Computed values

Calculations on Sc6MnZnN2 (#155) with MACE-MPA-0 (machine-learned potential) yield a formation energy of -0.84 eV/atom.

Calculations on the Ag2HgSiSe4(100) surface (#121) (5.8 Å film) with HSE06 yield a calculated smallest direct gap of 2.118 eV.

Calculations on neutral indium on the strontium site (18-fold site) in Sr5InAl8 (#166) (28-atom cell, from the pure elements) with r²SCAN yield a formation energy of 1.32 eV.

With LDA, we obtain for the TeSe(001) surface (#19) (11.0 Å film) (remark: doubtful: it includes the strain energy of another functional's geometry) a surface energy of 0.33 J/m2.

With HSE06, we obtain for a neutral oxygen monovacancy (site 2 of 4) in Lu2ZnO4 (#12) (28-atom cell, from the pure elements) a formation energy of 5.10 eV.

Calculations on Cd2SnO4 (C2/m) with LDA (remark: doubtful: it includes the strain energy of another functional's geometry) yield a formation energy of -1.56 eV/atom.

With r2SCAN+rVV10, we obtain for Bi3SbP4S4 (#1) an electron effective mass of 0.24 m_e.

With r²SCAN, we obtain for the CaYPt4In2(11-20) surface (#187) (11.3 Å film) a surface energy of 1.17 J/m2.

Calculations on Sn substituting for Ge (site 2 of 5) in Ge5Si (P21) (1 in 20) with optB88-vdW (remark: doubtful: it includes the strain energy of another functional's geometry) yield a substitution energy of 0.32 eV.

Calculations on an iron-for-aluminum substitution (2-fold site) in BaNi2Al9 (#191) (1 in 18) with HSE06 yield a density of states within about 0.4 eV of the Fermi level of 0.235 states/eV per atom, a spin polarisation near the Fermi level of -5.40 %, a net spin moment of the cell of 3.118 μB and a largest spin moment on one atom of 2.884 μB.

With WC, we obtain for the BaIrRhSi2(100) surface (#119) (6.1 Å film) a density of states within about 0.2 eV of the Fermi level of 0.530 states/eV per atom.

In experiments on CuInS2 (I-42d), the ionisation energy is 5.05 eV. Calculations on the CuInS2(010) surface (#62) (9.5 Å film) with N12 yield an ionization potential of 5.08 eV.